formula, case, theory, remark, molecular adsorption energy (negative if bound) [eV]
clean TiN(100), "dicarbonyl(cyclopentadienyl)(ethyl)ruthenium adsorbed on a full inhibitor layer of aniline (bound by aniline → C6H6N* + ½ H2; 4.5 per nm²), in-plane cell area 1.78 nm²", r²SCAN+rVV10, not checked against measurements, -0.50